DFT results

HSE06 hybrid DFT gives Cr incorporated on the Zr sublattice in monoclinic zirconium(IV) oxide (charge -1, spin 3/2, about C1 symmetry, nucleus: Cr with 6 O at 1.93 to 2.23 Å, part of the defect and with the most spin) (remark: transition-metal guests' couplings missed their lab check; the orbital term is left out, and may be large) a smallest-magnitude principal value of the ⁵³Cr hyperfine tensor of 29.2 MHz, a ⁵³Cr A-tensor principal component of second-largest magnitude of 32.3 MHz, a ⁵³Cr hyperfine tensor eigenvalue with the largest absolute value of 33.3 MHz and a core contribution to the hyperfine constant A_iso(⁵³Cr) of 55.7 MHz.
r2SCAN on HSE06 geometries gives the Mg–Hf complex (Mg_Al–Hf_Al) in θ-aluminum(III) oxide (charge +1, spin 1/2, on the Al site with 6 O at a mean 1.93 Å and the Al site with 6 O at a mean 1.93 Å, about C1 symmetry, nucleus: Mg with 6 O at 1.97 to 2.09 Å, part of the defect, 2.08 Å from the atom with the most spin) (remark: HSE06, which gave the structure, may spread the hole too far; the isotropic part lacks core polarization) an isotropic hyperfine constant a(²⁵Mg) of 1.73 MHz and a ²⁵Mg axial hyperfine parameter b (A∥ = a + 2b) of -0.15 MHz.